DFT results

Within r²SCAN+rVV10, monoclinic Ge₂SbSe₃ (P2₁/m, #11) is found to have a rms displacement along one axis at 298 K (Ge) of 0.143 Å, a rms displacement along one axis at 298 K (Sb) of 0.141 Å and a rms displacement along one axis at 298 K (Se) of 0.139 Å.
monoclinic Ba₃Sr₂CaO₆ (C2/m, #12) was studied in DFT (r2SCAN), where its rms displacement along one axis at 298 K (Ba) equals 0.091 Å, its rms displacement along one axis at 298 K (Sr) equals 0.084 Å, its rms displacement along one axis at 298 K (Ca) equals 0.094 Å and its rms displacement along one axis at 298 K (O) equals 0.102 Å.
rhombohedral La₂CoGaO₆ (R3̄, #148) was studied in r²SCAN+U, where its rms displacement along one axis at 298 K (La) equals 0.070 Å, its rms displacement along one axis at 298 K (Co) equals 0.053 Å, its rms displacement along one axis at 298 K (Ga) equals 0.059 Å and its rms displacement along one axis at 298 K (O) equals 0.087 Å.
Within r²SCAN+rVV10, monoclinic Sn₂WO₅ (P2₁/c, #14) is found to have a rms displacement along one axis at 298 K (Sn) of 0.111 Å, a rms displacement along one axis at 298 K (W) of 0.089 Å and a rms displacement along one axis at 298 K (O) of 0.115 Å.
Within r²SCAN+rVV10, orthorhombic ReO₂Cl₃ (Pnnm, #58) is found to have a rms displacement along one axis at 298 K (Re) of 0.133 Å, a rms displacement along one axis at 298 K (O) of 0.167 Å and a rms displacement along one axis at 298 K (Cl) of 0.158 Å.
Within r²SCAN+U, monoclinic Mg₄NiO₅ (C2/m, #12) is found to have a rms displacement along one axis at 298 K (Mg) of 0.063 Å, a rms displacement along one axis at 298 K (Ni) of 0.058 Å and a rms displacement along one axis at 298 K (O) of 0.063 Å.
Within DFT (r2SCAN), trigonal PbPa₂O₆ (P3̄m1, #164) is found to have a rms displacement along one axis at 298 K (Pb) of 0.102 Å, a rms displacement along one axis at 298 K (Pa) of 0.058 Å and a rms displacement along one axis at 298 K (O) of 0.091 Å.
Within DFT (r2SCAN), Na2Ca3Si3O10 (C2/c) is found to have a rms displacement along one axis at 298 K (Na) of 0.112 Å, a rms displacement along one axis at 298 K (Ca) of 0.086 Å, a rms displacement along one axis at 298 K (Si) of 0.071 Å and a rms displacement along one axis at 298 K (O) of 0.091 Å.
tetragonal TiSnO₄ (I4̄m2, #119) was studied in DFT (r2SCAN), where its rms displacement along one axis at 298 K (Ti) equals 0.072 Å, its rms displacement along one axis at 298 K (Sn) equals 0.060 Å and its rms displacement along one axis at 298 K (O) equals 0.085 Å.
Within DFT (r2SCAN), NbPd2 (Immm) is found to have a rms displacement along one axis at 298 K (Nb) of 0.067 Å and a rms displacement along one axis at 298 K (Pd) of 0.069 Å.
tetragonal ordered CuGa₀.₅Al₀.₅Se₂ (I4̄, #82) was studied in DFT (r2SCAN), where its rms displacement along one axis at 298 K (Cu) equals 0.127 Å, its rms displacement along one axis at 298 K (Ga) equals 0.097 Å, its rms displacement along one axis at 298 K (Al) equals 0.096 Å and its rms displacement along one axis at 298 K (Se) equals 0.094 Å.
Within r²SCAN+U, CaV2O(PO4)2 (Pnma) is found to have a rms displacement along one axis at 298 K (Ca) of 0.097 Å, a rms displacement along one axis at 298 K (V) of 0.067 Å, a rms displacement along one axis at 298 K (P) of 0.071 Å and a rms displacement along one axis at 298 K (O) of 0.097 Å.